Calculated properties

* C [Fd$\bar{3}$m], K substitutional, chemical potentials referenced to the elemental phases: DFT-HSE06 (remark: not checked against measurements) defect formation energy at mid-gap 20.05 eV, favoured charge state with the Fermi energy at the middle of the band gap 0.00 e, E$_{form}$ at the VBM (q = +1) 17.95 eV, E$_{form}$ at the VBM (q = 0) 20.05 eV, E$_{form}$ at the VBM (q = -1) 23.16 eV, E$_{form}$ at the VBM (q = -2) 27.57 eV
* Al lattice-matched in-plane to an Ti(0001) substrate: RPBE (remark: the same calculation in r2SCAN+rVV10 missed its lab check on wetting; the slab's magnetism may be an artefact) ΔE$_{f}$ (ML 1) per atom vs. unstrained bulk metal, negative for wetting -0.71 eV, differential formation energy per atom of monolayer 2 (reference: unstrained bulk metal) -0.04 eV, differential formation energy per atom of monolayer 3 (reference: unstrained bulk metal) 0.03 eV, first-monolayer wetting energy per unit area relative to the bulk metal (negative = wetting) -1.49 J m⁻², per-atom atomization energy of the first adsorbed monolayer, to free atoms and the bare substrate 3.87 eV, burial energy per atom of the first monolayer, below the substrate's top layer 0.25 eV
* gas-phase reaction Mo(CO)5(PH3) → Mo(CO)4(PH3) + CO: a collision-limit estimate on CCSD(T)//PBE0-D3(BJ) (remark: not checked against measurements) log10 of the upper limit to the high-pressure-limit rate constant (s⁻¹) at 200 °C -0.5, log10 of the upper limit to the high-pressure-limit rate constant (s⁻¹) at 300 °C 2.6, log10 of the upper limit to the high-pressure-limit rate constant (s⁻¹) at 400 °C 4.8
* tantalum-doped 2H-WSe$_{2}$ (P63/mmc) at a doping level of 5.0×10²⁰ atoms/cm³ (3.12% W-site substitution), layered bulk crystal, periodic neutral dopants, pristine r2SCAN+rVV10 cell, no SOC: r²SCAN on r²SCAN+rVV10 geometries (remark: not checked against measurements) energy of the conduction valley at 0.25 of the way from K to H relative to the band edge (undoped host) 0.255 eV, change on doping in the energy of the conduction valley at 0.25 of the way from K to H relative to the band edge 0.012 eV, depth of the valence valley at K below the valence band edge (undoped host) 0.225 eV, change on doping in the depth of the valence valley at K below the valence band edge -0.041 eV
* cubic AlAs, Mo in an interstitial position: DFT-HSE06 (remark: a lower state may be missing; this method missed its lab check) highest stable defect charge state 2 e, minimum stable charge q$_{min}$ 0.00 e
* conversion of [VOF$_{2}$(H$_{2}$O)$_{3}$] to [VOF$_{3}$(H$_{2}$O)]⁻ in water by uptake of one F⁻ ion and loss of 2 H$_{2}$O: ωB97M-V/SMD//B3LYP-D4 with 12 explicit outer waters (remark: this method missed its lab check; the method's mean absolute error on like measurements is 1.8 log units) log stability constant (log₁₀ K) at 25 °C 1.1, standard molar Gibbs energy of reaction at 25 °C -6.3 kJ/mol
* HfAl$_{2}$O$_{5}$ with an amorphous structure, reaction Hf-O + H2O → Hf-OH + H-O of one molecule with one Hf-O bond, for one 2 Å Hf–O linkage taken as typical, its attacked Hf having 7 bonds to O and its outgoing O having 1 to Al and 2 to Hf, at 103° and 121° to the linkage: transition-state theory on r²SCAN+rVV10 (remark: not checked against measurements; a learned potential made the glass; other bonds change too; may be several orders of magnitude too high; the search is unsure in glasses with a metal; the attacked bond doesn't fully break; no tunnelling or back reaction) log10 rate coefficient (s⁻¹, molecule already at the bond, 25 °C) -5.4, log10 per-bond rate (s⁻¹, equilibrated with 1 bar of gas, 25 °C) -16.0
* wurtzite AlN co-doped with Mg (16.7% of cation sites) and Hf (16.7% of cation sites), (0001) film, equibiaxial strain -1%, one SQS realization, cell contents Al$_{32}$Mg$_{8}$Hf$_{8}$N$_{48}$: DFT (LDA) (remark: not checked against measurements) ε$_{11}$^S (static, ⊥ c) 9.21, static dielectric constant parallel to c at constant strain, ε$_{∥}$^S 12.01
* amorphous Al$_{2}$O$_{3}$ surface with F at an areal density of 7.2 atoms/nm², Si atom (in F3Si; bonded to 3 F, and to O and F of the surface) of reacted SiF4 (split into F3Si (on Al, F and O) and F (on Al)), adsorbed at a surface density of 0.90 × 10¹⁴ per cm²: r²SCAN+rVV10 (remark: one small patch, and a learned potential made the glass; the surface is metastable, as it has a lower form; other products may be lower) Si-F bond length (min) 1.56 angstrom, maximum Si–F bond length 1.67 angstrom, adsorbate–substrate bond distance d(Si–O) 1.66 angstrom, adsorbate–substrate bond distance d(Si–F) 2.01 angstrom, Δz above the uppermost heavy atom of the adsorbate-free surface -0.7 angstrom
* isolated neutral K–Sr atom pair, lowest electronic state found, relative to the separated-atom limit: scalar-relativistic PBE0 (remark: not checked against measurements) energy relative to the separated atoms at R = 2 Å 6.404 eV, energy relative to the separated atoms at R = 2.2 Å 3.950 eV, energy relative to the separated atoms at R = 2.4 Å 2.609 eV, energy relative to the separated atoms at R = 2.6 Å 1.810 eV, energy relative to the separated atoms at R = 2.8 Å 1.284 eV, energy relative to the separated atoms at R = 3 Å 0.916 eV
* a-Si$_{3}$N$_{4}$ with an areal density of 4.3 per nm² for NH$_{2}$ and 4.3 per nm² for NH, MoCl5 adsorbed on a full inhibitor layer of CF3COOH (bound by CF3COOH + NH2* → C2O2F3* + NH3; 3.4 per nm²), less one molecule per cell,, A = 1.16 nm² per cell: transition-state theory on optB88-vdW//r²SCAN+rVV10 (remark: not checked against measurements; one patch of a glass that a learned potential made; the slab has a lower form; with estimated vibrations) activation energy for molecular desorption from the Arrhenius equation at 400 °C 1.20 eV, base-10 logarithm of the rate constant for desorption of the intact molecule in s⁻¹ at 250 °C 6.5, base-10 logarithm of the rate constant for desorption of the intact molecule in s⁻¹ at 400 °C 9.1, base-10 logarithm of the rate constant for desorption of the intact molecule in s⁻¹ at 550 °C 10.7
* Hf(OMe)4 adsorbed on bare Cu(111), molecular adsorption, coverage 1.14 nm⁻²: r²SCAN+rVV10 deformation energy of the substrate 0.14 eV, adsorbate strain energy (distortion/interaction analysis) 1.27 eV, interaction term of the adsorption energy, with adsorbate and surface in their deformed geometries -2.80 eV, E$_{ads}$,nl (nonlocal dispersion part of the adsorption energy) -0.81 eV
* the gas-phase dissociative ionization e⁻ + SnH2(CO) → SnH(CO) + H⁺ + 2 e⁻: PBE0-D3(BJ)//ωB97X-D3(BJ) (remark: not checked against measurements) thermochemical threshold E$_{th}$(0 K) 16.01 eV
* Mo(110)-supported Co2 cluster, most stable configuration found, no reaction with the surface: r²SCAN+rVV10 (remark: this method missed its lab check; its magnetic state differs between methods) E$_{b}$/n relative to isolated adatoms (positive = attractive) 0.13 eV, detachment energy of one atom to an isolated adatom 0.27 eV, per-atom atomization energy of the supported cluster, to free atoms and the bare surface 4.37 eV
* isolated neutral Al–Re atom pair, lowest-energy spin-unrestricted solution found: scalar-relativistic r²SCAN (remark: spin-contaminated, so the true ground state's may differ) difference between the numbers of majority- and minority-spin electrons at 0.7 Å 0.00, difference between the numbers of majority- and minority-spin electrons at 0.8 Å 0.00, difference between the numbers of majority- and minority-spin electrons at 2.2 Å 4
* InP(100)-(2×2), ending in P dimers with one H each, etch step *PH + HI(g) → I (on 1 P) + *PH-H (HI splitting its H-I bond), surface area of 1.39 nm² per cell: r²SCAN+rVV10 (remark: not checked against measurements; other bonds change too) reaction energy of the same dissociation from separated reactants to the lowest-energy product found (bonding may differ from the equation) -1.34 eV
* aqueous cleavage of the Si-O bond of Si(C2H5)(OH)2-OSiH3 (a cluster model of a low-k film or a silane's monolayer) by water, pure water, 3 explicit water molecules added, via the associative pathway: PBE0-D3(BJ)/SMD//B3LYP-D4 (remark: this method missed its lab check) Gibbs free energy of the reactant complex relative to the separated reactants at 25 °C 10.0 kJ/mol, Gibbs free energy of the intermediate (adduct) relative to the separated reactants at 25 °C 105.1 kJ/mol, Gibbs free energy change from the separated reactants to the product complex at 25 °C 23.5 kJ/mol
* TiSi$_{2}$ [Fddd], Mn dopant on a Si site, a < b < c: DFT-PBEsol (remark: not checked against measurements) formation energy relative to the most stable Mn site in the extreme Ti-rich limit, where a native defect has zero formation energy 0.00 eV, formation energy relative to the most stable Mn site in the extreme Si-rich limit, where a native defect has zero formation energy 4.99 eV, relative formation energy of Mn (most stable site = 0) at chemical potentials midway between the two limits 2.34 eV
* amorphous In-Ga-Zn oxide (In:Ga:Zn = 5:1:3), O atom (neighbours In at 2.09 Å (which has 5 O), In at 2.11 Å (5 O), In at 2.15 Å (5 O); 1.93 Å from the defect) at an O vacancy (charge +2; the missing O was bonded to 4 In; nearest metals In at 2.1 Å, In at 2.4 Å, In at 2.5 Å, In at 2.6 Å and Zn at 3.7 Å), 1 eV broadening, energy scale calibrated to ZnO's measured peak: LAK with a full core hole on r²SCAN geometries (remark: not checked against measurements; a learned potential made the glass) maximum cross-section σ$_{max}$ of the 1st of 3 O K-edge absorption peaks 0.91 Mb, maximum cross-section σ$_{max}$ of O K-edge absorption peak 2 of 3 0.67 Mb, σ$_{abs}$ at the 3rd of 3 O K-edge peaks 0.50 Mb
* (10$\bar{1}$4) surface of NiCl$_{2}$, reaction NiH2* → Ni vacancy + NiH2(g) at a top Ni atom (originally bonded to 5 Cl), surface area of 1.44 nm² per cell: rev-vdW-DF2//r²SCAN+rVV10 (remark: not checked against measurements; another spin state is close in energy; includes a rearrangement of the surface; its electronic state is in doubt) E$_{des}$(etch product) 3.87 eV
* gaseous AlH(NEtMe), name: (ethylmethylamido)hydridoaluminium: ωB97M-V//ωB97X-D3(BJ) Al 3p weight in the hole orbital created by vertical ionization 44 %, Al 3s weight in the hole orbital created by vertical ionization 30 %, H 1s weight in the hole orbital created by vertical ionization 13 %, contribution from outside the free atoms' occupied shells to the orbital emptied by vertical ionisation 6 %, hole-orbital RMS radius (vertical ionisation) 1.8 angstrom
* the reaction NCCN* → CCN* + N* on Ru(0001): RPBE//rev-vdW-DF2 (remark: not checked against measurements) energy change of the surface reaction, each species adsorbed on its own -1.38 eV
* decomposition of adsorbed Ir(CH$_{2}$CHCH)(CO)$_{3}$ to adsorbed Ir(CO)$_{3}$ and adsorbed CH$_{2}$CHCH on Al/Ir-terminated IrAl(110): RPBE//rev-vdW-DF2 (remark: this method puts whole depositions too far uphill) energy change of the surface reaction, each species adsorbed on its own -0.47 eV
* gaseous ZnMe(NC4H8), name: methyl(pyrrolidino)zinc: ωB97M-V//ωB97X-D3(BJ) energy change on structural relaxation of the cation after vertical ionization -0.38 eV
* AlMe3 adsorbed on 4H-SiC(0001), with one H on each top Si atom, molecular adsorption, coverage 1.02 nm⁻²: RPBE-D3//r²SCAN+rVV10 (remark: not checked against measurements) adsorption energy with respect to half a free trimethylaluminum dimer 0.02 eV
* lone Ir atom adsorbed on W(110) with both in-plane lattice constants expanded by 1.5%: transition-state theory on r²SCAN+rVV10 (remark: not checked against measurements) hopping rate per path in the easiest direction at 25 °C 0.00071 s⁻¹, hopping rate per path in the easiest direction at 100 °C 0.76 s⁻¹, hopping rate per path in the easiest direction at 250 °C 2200 s⁻¹, hopping rate per path in the easiest direction at 400 °C 180000 s⁻¹
* RhF5 adsorbed on Si-terminated MnP-type RhSi(011) (axes b < a < c): detailed balance with unit sticking on optB88-vdW//rev-vdW-DF2 (remark: the same calculation in rev-vdW-DF2 missed its lab check on binding energies) log10 of the thermal desorption rate constant k$_{des}$ in s⁻¹ at 200 °C -55.4, log10 of the thermal desorption rate constant k$_{des}$ in s⁻¹ at 300 °C -42.6, log10 of the thermal desorption rate constant k$_{des}$ in s⁻¹ at 400 °C -33.7
* a-HfO$_{2}$ (6.7 OH/nm²), reaction O-H* + Hf(NMe2)4 → O-Hf(NMe2)3* + HNMe2 (Hf(NMe2)4 = tetrakis(dimethylamido)hafnium) at a full inhibitor layer of hexanethiol (bound by HexSH + OH* → C6H13S* + H2O; 4.2 per nm²), surface cell area 1.19 nm², p = 10 Pa: transition-state theory on rev-vdW-DF2//r²SCAN+rVV10 (remark: not checked against measurements; a higher saddle may lie on the way; from a constrained structure, not a true saddle; one patch of a glass that a learned potential made; the top may be a constrained point on the way into the layer; with estimated vibrations) log10 of the net rate per site in s⁻¹ at 150 °C, ignoring competing reactions -39.8, log10 of the net rate per site in s⁻¹ at 250 °C, ignoring competing reactions -33.7, log10 of the net rate per site in s⁻¹ at 350 °C, ignoring competing reactions -29.6
* gaseous Si(NMe2)3(OiPr), name: tris(dimethylamino)(isopropoxy)silane: B2GP-PLYP-D3(BJ)//ωB97X-D3(BJ) (remark: not checked against measurements) vertical ionization energy 7.89 eV, adiabatic ionisation energy 7.13 eV
* GaN [P63mc], Na on Ga's site at the threading screw (c-type) dislocation, Burgers vector [0001], line along [0001], lowest core structure found, one defect per 10.4 Å of line: DFT-r2SCAN (remark: this method missed its lab check in Si) binding energy to the dislocation (positive = attractive) for a mid-gap Fermi level, charge state +1 at the core and -2 in the bulk 2.96 eV, segregation energy to the dislocation for charge state +1, sign chosen so that positive means attraction 5.08 eV, segregation energy to the dislocation for charge state 0, sign chosen so that positive means attraction 3.88 eV, segregation energy to the dislocation for charge state -1, sign chosen so that positive means attraction 2.80 eV, segregation energy to the dislocation for charge state -2, sign chosen so that positive means attraction 1.86 eV
* Hf$_{2}$Al$_{3}$ [Fdd2], DFT-r2SCAN optimised structure, c$_{0}$ < a$_{0}$ < b$_{0}$: LAK average Fermi velocity 4.68 ×10⁵ m/s
* a-InGaO (In:Ga = 1:1), In atom (neighbours O at 2.07, 2.12, 2.16, 2.22, 2.42 and 2.48 Å; nearest metal Ga at 3.01 Å; 2.65 Å from the defect) at an O vacancy (charge +2; the missing O was bonded to 2 In and 1 Ga; nearest metals Ga at 2.5 Å, In at 2.5 Å, In at 2.6 Å, Ga at 2.7 Å and In at 3.4 Å): HSE06 on r²SCAN geometries (remark: such values missed their lab check, which had only other elements; a learned potential made the glass) ¹¹⁵In NMR quadrupolar coupling parameter C_Q 347 MHz, EFG tensor asymmetry 0.63